{"compound": "a-HfO2 with an OH site density of 6.7 sites/nm²", "system": "reaction O-H* + Hf(NMe2)4 → O-Hf(NMe2)3* + HNMe2 (Hf(NMe2)4 = tetrakis(dimethylamido)hafnium) at a full inhibitor layer of bis(dimethylamino)dimethylsilane (bound by SiMe2(NMe2)2 + H* → SiC4H12N* + C2H7N; 1.7 per nm²), in-plane cell area 1.19 nm², pressure of the gas 10 Pa", "method": "transition-state theory on optB88-vdW//r2SCAN+rVV10", "remark": "not checked against measurements; from a constrained structure, not a true saddle; includes a rearrangement of the surface; one patch of a glass that a learned potential made; the top may be a constrained point on the way into the layer; with estimated vibrations", "Arrhenius activation energy referenced to the adsorbed state at 250 °C [eV]": 1.09, "common logarithm of the forward reaction rate coefficient (per second, from the adsorbed state) at 250 °C": -2.2, "log10 of the reverse rate constant in s⁻¹ at 250 °C": 3.0, "base-10 logarithm of the reactive sticking coefficient, 250 °C": -11.2}